Calculated properties

Calculations on Zr2Ag2AlGa [P-6m2, #187] with r2SCAN meta-GGA (remark: doubtful: the cell and its end members may not have kept one structure) yield a ΔE_mix vs. P-6m2 ZrAgAl and P-6m2 ZrAgGa of 0.461 meV/atom. Calculations on Zr4Ag4AlGa3 [Imm2, #44] with HSE06 hybrid DFT (remark: doubtful: the cell and its end members may not have kept one structure) yield a ΔE_mix vs. P-6m2 ZrAgAl and P-6m2 ZrAgGa of -0.158 meV/atom.